DFT results

formula & symmetry & case & method & remark & result \\
\hline
HfTiSSe3 & Pm & sheet, 2 layers & PBE+D3(BJ) & doubtful & electronic DOS in a window of about ±0.2 eV centered on the Fermi energy 0.148 states/eV per atom \\
FeB-type TiSi & - & (001) face, film 10.0 angstroms in thickness & WC & - & electronic DOS in a window of about ±0.2 eV centered on the Fermi energy 0.869 states/eV per atom \\
TiW$_2$ & No. 164 & - & DFT-PBE & - & electronic DOS in a window of about ±0.2 eV centered on the Fermi energy 1.043 states/eV per atom; mean Fermi velocity ⟨v$_F$⟩ 3.759 10⁵ m/s \\
Co$_2$Cu & No. 164 & (10$\bar{1}$0) face, film 10.7 angstroms in thickness & DFT-PBE & - & electronic DOS in a window of about ±0.2 eV centered on the Fermi energy 0.853 states/eV per atom; spin polarization near E$_F$ -62.21 %; largest atomic spin magnetic moment 1.864 μB \\
VNbCN & No. 156 & (11$\bar{2}$0) face, film 5.8 angstroms in thickness & DFT-PBE & - & electronic DOS in a window of about ±0.2 eV centered on the Fermi energy 0.756 states/eV per atom \\
CsCl-type NiAl & - & (110) face, film 6.1 angstroms in thickness & DFT-PBE & - & electronic DOS in a window of about ±0.2 eV centered on the Fermi energy 0.517 states/eV per atom \\
bct In & - & - & DFT (LDA) & - & electronic DOS in a window of about ±0.2 eV centered on the Fermi energy 0.439 states/eV per atom; mean Fermi velocity ⟨v$_F$⟩ 15.04 10⁵ m/s \\
WGeSi & C2/m & (001) surface, 12.1 Å film & DFT-PBE & - & electronic DOS in a window of about ±0.2 eV centered on the Fermi energy 0.420 states/eV per atom \\
LiFeP & P4/nmm & (100) surface, 3.7 Å film & DFT (r2SCAN) & doubtful & electronic DOS in a window of about ±0.2 eV centered on the Fermi energy 0.714 states/eV per atom \\
rocksalt YSb & - & - & DFT-PBE & - & electronic DOS in a window of about ±0.2 eV centered on the Fermi energy 0.144 states/eV per atom \\
BaCuCoAs$_2$ & No. 119 & (100) face, film 4.1 angstroms in thickness & PW91 & - & electronic DOS in a window of about ±0.2 eV centered on the Fermi energy 0.688 states/eV per atom; spin polarization near E$_F$ -20.66 %; largest atomic spin magnetic moment 0.197 μB \\
Sc$_3$Cd & No. 194 & - & DFT-PBEsol & - & electronic DOS in a window of about ±0.2 eV centered on the Fermi energy 1.503 states/eV per atom \\
CaNiPI & No. 160 & free-standing 2D crystal, 2L & DFT-PBE & - & electronic DOS in a window of about ±0.2 eV centered on the Fermi energy 0.802 states/eV per atom; spin polarization near E$_F$ 10.00 %; largest atomic spin magnetic moment 0.274 μB \\
Ti$_2$WSi$_6$ & No. 12 & (100) face, film 8.1 angstroms in thickness & PW91 & - & electronic DOS in a window of about ±0.2 eV centered on the Fermi energy 0.468 states/eV per atom \\
CrB-type CaSi & - & (001) face, film 3.9 angstroms in thickness & r2SCAN+D3(BJ) & - & electronic DOS in a window of about ±0.2 eV centered on the Fermi energy 1.145 states/eV per atom \\
AlCu & No. 166 & (10$\bar{1}$0) face, film 4.0 angstroms in thickness & DFT-PBEsol & - & electronic DOS in a window of about ±0.2 eV centered on the Fermi energy 0.457 states/eV per atom \\
TaVP$_2$ & No. 44 & (010) face, film 8.2 angstroms in thickness & DFT-PBE & - & electronic DOS in a window of about ±0.2 eV centered on the Fermi energy 0.682 states/eV per atom \\
PdPb2Sn2 & P2/c & (100) surface, 6.0 Å film & DFT-PBEsol & doubtful & electronic DOS in a window of about ±0.2 eV centered on the Fermi energy 0.408 states/eV per atom \\
NiAl$_5$ & No. 12 & (100) face, film 13.3 angstroms in thickness & DFT-PBE & - & electronic DOS in a window of about ±0.2 eV centered on the Fermi energy 0.455 states/eV per atom \\
Pt$_5$NiSi$_3$ & No. 38 & (010) face, film 22.5 angstroms in thickness & DFT-PBEsol & - & electronic DOS in a window of about ±0.2 eV centered on the Fermi energy 0.239 states/eV per atom \\
CoNiSi$_4$ & No. 12 & (100) face, film 12.3 angstroms in thickness & WC & - & electronic DOS in a window of about ±0.2 eV centered on the Fermi energy 0.262 states/eV per atom \\
W$_2$MoGeSi$_5$ & No. 42 & (010) face, film 20.4 angstroms in thickness & DFT (LDA) & - & electronic DOS in a window of about ±0.2 eV centered on the Fermi energy 0.348 states/eV per atom \\
SrZrAg2Ga2 & Imm2 & (100) surface, 8.6 Å film & DFT (r2SCAN) & - & electronic DOS in a window of about ±0.2 eV centered on the Fermi energy 0.691 states/eV per atom \\
CoNiGeSi & No. 26 & (010) face, film 5.7 angstroms in thickness & DFT-PBE & - & electronic DOS in a window of about ±0.2 eV centered on the Fermi energy 0.440 states/eV per atom \\